DFT results

Within PBE0-D3(BJ), the gas-phase reaction TaF5(PMe3) → TaF5 + PMe3 is found to have a Ta-P bond distance to the departing ligand in the reactant complex of 2.705 Å, a Wiberg-Mayer bond order to the leaving group (total) of 0.46, a relaxed force constant of the dissociating bond of 103 N/m, a net charge on the dissociating ligand in the undissociated reactant from Bader analysis of 0.23 e and a non-ZPE-corrected dissociation energy to fragments in their unrelaxed geometries of 185 kJ/mol.